Computed values

[PBE] YGaN2 in #141: lowest optical phonon at the zone centre (negative if imaginary) = -238.9 cm⁻¹
[PBEsol] 15R-zinc sulfide: lowest optical phonon at the zone centre (negative if imaginary) = 48.17 cm⁻¹, mean electronic relative permittivity = 6.071, long-wavelength refractive index (mean over directions) = 2.464, birefringence (extraordinary less ordinary index) = 0.011; vs measured: ZnS (cubic, F-43m): electronic permittivity 5.13; ZnS (phase not stated): refractive index 2.356 (Ag-activated); ZnS (wurtzite, P63mc): size of the birefringence 0.004 (single crystal, at 1400 nm)
[PET-OMat-S (machine-learned potential)] LiAgIn2Se4 in #82: lowest optical phonon at the zone centre (negative if imaginary) = 40.15 cm⁻¹
[MACE-MPA-0 (machine-learned potential)] RuFeTe4 in P2/m: lowest optical phonon at the zone centre (negative if imaginary) = 91.60 cm⁻¹